When a (10-10)-oriented surface of wurtzite AlAs in No. 186 (10.4-Å-thick slab) is calculated with PBEsol, the calculated band gap is 1.5 eV. In experiments on bulk AlAs (F-43m), the band gap is 2.16 eV (298 K). When hexagonal NbSi2 is calculated with MACE-MPA-0 (machine-learned potential), the formation energy is -0.6 eV/atom. In experiments on it, the formation enthalpy is -32.1 kcal/mol (298 K).